elementary step BH$_2$N(CH$_3$)$_2$* + * → BHN(CH$_3$)$_2$* + H* on Mo(111); rev-vdW-DF2; r(B···H) of the scissile bond in the transition structure: 1.75 Å; magnitude of the imaginary vibrational wavenumber at the saddle point, slab kept rigid: 626 cm^-1; net adsorbate charge at the transition state from Bader analysis: -0.76 e; change in forward activation energy on including zero-point energy: -0.08 eV